Calculated properties

compound & theory & remark & formation energy ΔEf with respect to solid iridium and gaseous CH4, H2O and H2 [eV] \\
\hline
IrH(CO) adsorbed on Ir(111) & RPBE//rev-vdW-DF2 & the same calculation in rev-vdW-DF2 missed its lab check & 1.88 \\